At the r2SCAN level, RbBrF₂ (P6₃/mmc, No. 194) (ε_biax = -2% in the (0001) plane) shows a volume of 26.6 Å³ per atom.

At the BEEF-vdW level, TiZr2S2Se4 (C2/m) shows a volume of 25.7 Å³ per atom.

At the PBEsol level, Ta4NiIr7 (C2/m) (+2% biaxial strain in the (001) plane, other dimensions held) shows a calculated band gap of 0.00 eV.

According to LDA, CaAlAsO (P6₃mc, No. 186) has a volume of 17.8 Å³ per atom.

According to MACE-MPA-0 (machine-learned potential), KLi₄CuO₂Se (P4/mmm, No. 123) (remark: without LO-TO splitting) has a highest zone-center phonon frequency of 669 cm⁻¹.

According to HSE06, Cu2Ga2STe3 (C2) has a lattice constant a of 12.95 Å, a lattice constant b of 5.909 Å, a lattice constant c of 5.876 Å, a density of 5.606 g/cm³, a mean distance to the nearest neighbour of 2.434 Å and a β of the conventional cell of 116.1 °.

According to TASK, Cs₂OsZnC₆N₆ (Fm3̄m, No. 225) has a hole mass (harmonic mean over directions) of 1.729 m_e and a median energy of the optical transitions of 9.379 eV.

At the SG4 level, ordered Ga₀.₄Al₀.₆N (R3m, No. 160) shows a formation energy of -1.03 eV per atom.

According to PBEsol, B₃PAsSb (Cm, No. 8) has a bulk modulus of 135 GPa.

According to r2SCAN, Zn₂SnTe₂Se₂ (P2, No. 3) has a highest zone-centre vibration of the computed cell of 214.8 cm⁻¹ and an energy of mixing from Zn2SnSe4 and Zn2SnTe4 in the P-42m structure of 17.38 meV/atom.

At the PET-OMat-S (machine-learned potential) level, Ga₃Al₂N₄P (Cm, No. 8) (ε_biax = +2% in the (010) plane) shows a lowest optical phonon at the zone centre (negative if imaginary) of 111.2 cm⁻¹.

According to PBEsol, BaCuAuF₆ (C2, No. 5) has a shear modulus (Hill average) of 17.19 GPa, a Young's modulus (Hill average) of 45.39 GPa, a largest spin moment on one atom of 0.418 μB, a Poisson's ratio (Hill average) of 0.320 and a longitudinal speed of sound in a polycrystal of 3.289 km/s.